Simulation summary

We ran PET-OMAD-S (machine-learned potential) on the (001) surface of HfVGe in P4/nmm (21.6 Å film) and found that its γ_surf is 1.90 J m⁻².